formula & system & theory & remark & result \\
\hline
α-cristobalite SiO2(101) with 4.9 single silanols per nm² & reaction O-MoCl4* + H2O2 → O-MoCl3(OOH)* + HCl (co-reactant's ligand exchange; following O-H* + MoCl5 → O-MoCl4* + HCl; the grafted Mo is bonded to one O of the surface), 1.63 nm² cell & RPBE//r²SCAN+rVV10 & not checked against measurements & adsorption energy before reaction, E(adsorbed) − E(separated) -0.22 eV; ΔE$_{rxn}$ from the separated reactants to the separated products, at the most favourable site found -0.05 eV \\
Si(111), with one OH on each top Si atom & reaction O-H* + AlMe3 → O-AlMe2* + CH4 (first ligand exchange), 1.15 nm² cell & r²SCAN+rVV10 & not checked against measurements & E(pre-reaction complex) − E(surface) − E(gas-phase reactant) -1.20 eV; ΔE$_{rxn}$ (separated reactants → separated products) -2.44 eV; energy of the separated products relative to the separated reactants for the best site identified -2.51 eV; reaction energy ΔE$_r$ before product desorption, referenced to the separated reactants -2.21 eV \\